Computed values

[transition-state theory on RPBE//r2SCAN+rVV10] bare GaAs(110), reaction MoO2Cl2 → MoO2Cl* + Cl* (dissociative adsorption), 1.35 nm² cell (remark: r2SCAN+rVV10 missed its lab check on barriers): log10(k/s⁻¹) from the adsorbed state at 100 °C = 7.5
[transition-state theory on rev-vdW-DF2//r2SCAN+rVV10] Si(001)-(2×1) with all other surface sites capped by H, reaction GeH3* + H* → GeH2* + H2(g) (elimination from an adsorbed fragment; the group's H leaves with the other site's H) at neighbouring atoms of two dimers in one row (Ge-GeH3 and Ge-H), in-plane supercell area 2.36 nm² (remark: not checked against measurements): common logarithm of the reaction rate constant over the barrier (s⁻¹) at T = 400 °C = -0.2, common logarithm of the reaction rate constant over the barrier (s⁻¹) at T = 600 °C = 3.2, common logarithm of the reaction rate constant over the barrier (s⁻¹) at T = 800 °C = 5.4, common logarithm of the reaction rate constant over the barrier (s⁻¹) at T = 1000 °C = 6.9
[transition-state theory on rev-vdW-DF2//r2SCAN+rVV10] clean Si(001)-(2×1), reaction PH3(g) → PH2* + H* (dissociative adsorption) at neighbouring atoms of two dimers in one row (bare Si and bare Si), in-plane supercell area 2.36 nm² (remark: r2SCAN+rVV10 missed its lab check on barriers; the path was followed in a higher electronic state): log10(k/s⁻¹) from the adsorbed state at 400 °C = 10.1, log10(k/s⁻¹) from the adsorbed state at 600 °C = 10.6, log10(k/s⁻¹) from the adsorbed state at 800 °C = 11.0, log10(k/s⁻¹) from the adsorbed state at 1000 °C = 11.3
[transition-state theory on r2SCAN+rVV10] bare In0.5Ga0.5As(110), etch step HF(g) → F (on 1 In) + H (on 1 As) (HF splitting its H-F bond, starting over In and As), 1.46 nm² cell (remark: not checked against measurements; the alloy is an ordered stand-in): log10(k/s⁻¹) for barrier crossing from the adsorbed state at 25 °C = 8.2, log10(k/s⁻¹) for barrier crossing from the adsorbed state at 250 °C = 10.0, log10(k/s⁻¹) for barrier crossing from the adsorbed state at 600 °C = 11.0
[transition-state theory on RPBE//r2SCAN+rVV10] amorphous SiO2 with 4.1 OH/nm², reaction O-H* + (O)2Zr(C5H5)(NMe2)* → (O)3Zr(C5H5)* + HNMe2 (later ligand exchange; following O-H* + ZrCp(NMe2)3 → O-Zr(C5H5)(NMe2)2* + HNMe2 and then O-H* + O-Zr(C5H5)(NMe2)2* → (O)2Zr(C5H5)(NMe2)* + HNMe2; the grafted Zr is bonded to two O of the surface), in-plane supercell area 1.45 nm² (remark: r2SCAN+rVV10 missed its lab check on barriers; may be largely strain; one patch of a glass that a learned potential made): common logarithm of the reaction rate constant over the barrier (s⁻¹) at T = 100 °C = 11.5, common logarithm of the reaction rate constant over the barrier (s⁻¹) at T = 200 °C = 11.7, common logarithm of the reaction rate constant over the barrier (s⁻¹) at T = 300 °C = 11.9, common logarithm of the reaction rate constant over the barrier (s⁻¹) at T = 400 °C = 12.0
[transition-state theory on HSE06-D3(BJ)//r2SCAN+rVV10] a-Si3N4 surface model with 4.3 NH2 sites and 4.3 NH sites per nm², etch step (*N)3SiF + HF(g) + NH3(g) → (*N)2SiF2 + *NH + NH3(g) (HF breaking the Si-N back bond, with NH3 as the proton's relay), cleavage of the 1.73 Å bond of the Si initially coordinated by F at 1.60 Å and N at 1.73, 1.76 and 1.78 Å, cell area 1.16 nm² (remark: r2SCAN+rVV10 missed its lab check on barriers; a higher saddle may lie on the way; its edge-sharing tetrahedra may be unusually reactive; one patch of a glass that a learned potential made; one site of one small amorphous model; other bonds change too; the surface is metastable, as it has a lower form): log10(k/s⁻¹) for barrier crossing from the adsorbed state at 25 °C = -11.2, log10(k/s⁻¹) for barrier crossing from the adsorbed state at 250 °C = -1.2, log10(k/s⁻¹) for barrier crossing from the adsorbed state at 600 °C = 4.1
[transition-state theory on rev-vdW-DF2//r2SCAN+rVV10] hydroxylated α-Al2O3(0001), with 15.3 bridging OH per nm², reaction O-SiMe3* + ZnEt2 → O-ZnEt* + SiMe3Et (inhibitor's displacement; following O-H* + SiMe3(NMe2) → O-SiMe3* + HNMe2; the grafted Si is bonded to one O of the surface), 1.37 nm² cell (remark: not checked against measurements; a lower path may exist): log10(k/s⁻¹) from the adsorbed state at 100 °C = -32.4, log10(k/s⁻¹) from the adsorbed state at 200 °C = -22.8, log10(k/s⁻¹) from the adsorbed state at 300 °C = -16.5, log10(k/s⁻¹) from the adsorbed state at 400 °C = -12.1
[transition-state theory on rev-vdW-DF2//r2SCAN+rVV10] bare GaN(11-20) surface, reaction Sc (adatom) + Ga (top layer) → Sc (top layer) + Ga (adatom) (an adatom's exchange into the top layer), in-plane supercell area 1.14 nm² (remark: not checked against measurements): log10 k_int (k_int in s⁻¹, from an intermediate) at 700 °C = 12.1, log10 k_int (k_int in s⁻¹, from an intermediate) at 900 °C = 12.2, log10 k_int (k_int in s⁻¹, from an intermediate) at 1100 °C = 12.2
[transition-state theory on r2SCAN+rVV10] bare β-Ga2O3(010), ligand transfer O* + SO2Cl2 → O-SO2Cl* + Cl*, which hands Cl to a top Ga atom (originally bonded to 3 O), 1.37 nm² cell (remark: not checked against measurements; the surface is metastable, as it has a lower form): log10(k/s⁻¹) from the adsorbed state at 150 °C = 7.3, log10(k/s⁻¹) from the adsorbed state at 250 °C = 8.2, log10(k/s⁻¹) from the adsorbed state at 350 °C = 8.8
[transition-state theory on HSE06-D3(BJ)//r2SCAN+rVV10] AlN(10-10), with one NH2 on each top Al and one H on each top N, reaction N-H* + AlBr3 → N-AlBr2* + HBr (first ligand exchange), 0.93 nm² cell (remark: r2SCAN+rVV10 missed its lab check on barriers; the products lie above the transition state): log10(k/s⁻¹) from the adsorbed state at 100 °C = 5.0, log10(k/s⁻¹) from the adsorbed state at 200 °C = 6.5, log10(k/s⁻¹) from the adsorbed state at 300 °C = 7.4, log10(k/s⁻¹) from the adsorbed state at 400 °C = 8.0
[transition-state theory on HSE06-D3(BJ)//r2SCAN+rVV10] otherwise clean Si(001)-2×1 with one Sn atom in the nearest like top site not bonded to the site, reaction H* + H* → H2(g) (recombinative desorption) at neighbouring atoms of two dimers in one row (Si-H and Si-H), in-plane supercell area 2.36 nm² (remark: r2SCAN+rVV10 missed its lab check on barriers; a bare dimer is flat rather than buckled in some state): common logarithm of the reaction rate constant over the barrier (s⁻¹) at T = 400 °C = -2.2, common logarithm of the reaction rate constant over the barrier (s⁻¹) at T = 600 °C = 1.6, common logarithm of the reaction rate constant over the barrier (s⁻¹) at T = 800 °C = 3.9, common logarithm of the reaction rate constant over the barrier (s⁻¹) at T = 1000 °C = 5.6
[transition-state theory on r2SCAN+rVV10] H-terminated Si(001)-(2×1) apart from the reaction site, with one subsurface Ga atom directly below the reaction site, reaction Si2H6(g) → SiH3* + SiH3* (dissociative adsorption) at the two atoms of one dimer (bare Si and bare Si), in-plane supercell area 2.36 nm² (remark: this method missed its lab check on barriers): log10(k/s⁻¹) from the adsorbed state at 800 °C = 10.5, log10(k/s⁻¹) from the adsorbed state at 1000 °C = 10.8
[transition-state theory on rev-vdW-DF2//r2SCAN+rVV10] biaxially strained (−1.5%) clean Si(001)-(2×1), reaction N (adatom) + Si (top layer) → N (top layer) + Si (adatom) (an adatom's exchange into the top layer), in-plane supercell area 2.29 nm² (remark: not checked against measurements): common logarithm of the reaction rate constant over the barrier (s⁻¹) at T = 400 °C = 7.6, common logarithm of the reaction rate constant over the barrier (s⁻¹) at T = 600 °C = 8.8, common logarithm of the reaction rate constant over the barrier (s⁻¹) at T = 800 °C = 9.6, common logarithm of the reaction rate constant over the barrier (s⁻¹) at T = 1000 °C = 10.2
[transition-state theory on r2SCAN+rVV10] Ir(111) with 3.9 Cl/nm² on the terrace, etch step *IrCl2 + *Cl → IrCl3(g) (the Ir is an adatom, and takes Cl from the terrace), 1.02 nm² slab cell (remark: not checked against measurements; the products lie above the transition state): log10(k [s⁻¹]) of the activated step at 25 °C = 2.0, log10(k [s⁻¹]) of the activated step at 250 °C = 6.3, log10(k [s⁻¹]) of the activated step at 600 °C = 8.6
[transition-state theory on ωB97M-V//r2SCAN+rVV10] amorphous HfO2 with 6.7 OH/nm², reaction O-H* + HfCl4 → O-HfCl3* + HCl (first ligand exchange), in-plane supercell area 1.19 nm² (remark: r2SCAN+rVV10 missed its lab check on barriers; one patch of a glass that a learned potential made; the products lie above the transition state): log10(k/s⁻¹) from the adsorbed state at 100 °C = -4.6, log10(k/s⁻¹) from the adsorbed state at 200 °C = -1.1, log10(k/s⁻¹) from the adsorbed state at 300 °C = 1.2, log10(k/s⁻¹) from the adsorbed state at 400 °C = 2.8
[transition-state theory on rev-vdW-DF2//r2SCAN+rVV10] fluorine-terminated germanium (111) with one Ge-F bond per top-layer atom, etch step (*Ge)3GeF + HF(g) → (*Ge)2GeF2 + *GeH (HF breaking the Ge-Ge back bond), A_cell = 1.25 nm² (remark: r2SCAN+rVV10 missed its lab check on barriers): log10(k/s⁻¹) for barrier crossing from the adsorbed state at 25 °C = -15.7, log10(k/s⁻¹) for barrier crossing from the adsorbed state at 250 °C = -3.6